Calculated properties

Compound  Symmetry  Case  Method  Remark  Result
NbN  P-6m2  F bound to the N vacancy, F coordinated by 6 Nb and 8 N, vacancy formation energy included, F referenced to F2 gas and removed N to elemental N  r2SCAN+rVV10 on rescaled r2SCAN geometries  not checked against measurements  E_sol (no ZPE) 1.29 eV; solution energy with zero-point vibrational energy (ZPVE) evaluated at the r2SCAN level 1.32 eV
β-Si3N4(0001) functionalized with NH2 at 6.0/nm² and NH at 6.0/nm²  -  band of the Si-N stretch of NH2 bonded to Si (mixed with the rock of NH2 bonded to Si; one mode per cell) at the reacting site after the step N-MoCl4* + NH3 → N-MoCl3(NH2)* + HCl (earlier: MoCl5 binds at N-H and loses Cl as HCl; one surface proton had also moved), 1.5 nm² per periodic cell  r2SCAN+rVV10  such values missed their lab check in r2SCAN+rVV10; the product may have lower forms  harmonic vibrational frequency 898 cm⁻¹
bixbyite In2O3  Ia-3  Ti on In's site next to Zn on In's site, charge +1, spin 1/2, on the In site with 6 O at a mean 2.19 Å and the In site with 6 O at a mean 2.19 Å, about C1 symmetry, nucleus: Zn with 4 O at 1.98 to 2.13 Å, part of the defect, 2.68 Å from the atom with the most spin  DD-PBE0 on HSE06 geometries  a lower, rearranged state exists  ⁶⁷Zn electric quadrupole coupling e²qQ/h -9.16 MHz; Voronoi atomic spin population ρ 0.001 electrons
amorphous In-Ga-Zn oxide (In:Ga:Zn = 1:1:2)  -  O atom (bonded to 2 In and 2 Zn at 2.01 to 2.28 Å), defect-free, quenched sample 8  DFT (r2SCAN)  such values missed their lab check; a learned potential made the glass  NQCC C_Q for ¹⁷O -4.42 MHz; asymmetry η_Q of the quadrupole coupling tensor 0.61
otherwise hydrogen-terminated Ge(110) surface  -  band of the symmetric P-H stretch of PH2 bonded to Ge (one mode per cell) at the reacting site after the step PH3(g) → PH2* + H* (at two bonded surface atoms (bare Ge and bare Ge)), 1.4 nm² per periodic cell  r2SCAN+rVV10  not checked against measurements; the product may have lower forms  absolute IR intensity A per cell (E-field perpendicular to the surface) 0.1 km/mol
aminated monoclinic HfO2(001), with 3.8 bridging NH2 and 3.8 bridging OH per nm²  -  band of the bend of OH bonded to two Hf (the higher in wavenumber of 2 such; 3 modes per cell) at the reacting site before the step N-H* + MoO2Cl2 → N-MoO2Cl* + HCl, 1.1 nm² cell  r2SCAN+rVV10  such values missed their lab check in r2SCAN+rVV10  min. harmonic freq. in the band 1210 cm⁻¹; harmonic wavenumber of the highest mode in the band 1215 cm⁻¹
reaction Ru(CH2CHCH2)2(cod)* → Ru(cyclo[CCH2CH2CHCHCH2CH2CH])(CH2CHCH2)2* + H* on Ru(0001) precovered with 10.1 H per nm²  -  1.59 nm² cell, cod: 1,5-cyclooctadiene  r2SCAN+rVV10//rev-vdW-DF2  the same calculation in rev-vdW-DF2 missed its lab check on clean surfaces' barriers; the search may have missed a lower arrangement of the layer  E_TS − E_IS, with the adsorbed reactant as initial state 1.17 eV; transition-state energy relative to that on the clean surface, both referenced to the gas phase 0.76 eV
surface reaction Rh(CO)2_ads → Rh(CO)_ads + CO_ads over Rh(100)  -  -  optB88-vdW//rev-vdW-DF2  the same calculation in rev-vdW-DF2 missed its lab check; an earlier saddle may be higher  E_TS − E_IS, with the adsorbed reactant as initial state 0.22 eV